Calculated properties

ScHfSn [P4/nmm] by r2SCAN -> enthalpy of formation -0.6 eV per atom
TaNbW [Fmm2] by r2SCAN -> enthalpy of formation 0.0 eV per atom
PbZrO4 [P2/c] by PBE0 -> optical dielectric constant 4.78, min. optical phonon freq. (Γ point) 104 cm-1, ω_max(Γ) with LO–TO splitting 720 cm-1
K3V3O8 [P-3m1] by r2SCAN -> V/N 14 Å³/atom
In2CTe [I-42d] by r2SCAN -> V/N 24 Å³/atom
Eu2Os2B2C [C2/m] by r2SCAN -> enthalpy of formation -0.4 eV per atom
ZnGaAsS [R3m] by r²SCANh -> calculated VBM–CBM gap 2.0 eV
CuNpS2 [P21/c] by HSE06 -> calculated direct band gap 1.43 eV, calculated E_gap with SO coupling 1.25 eV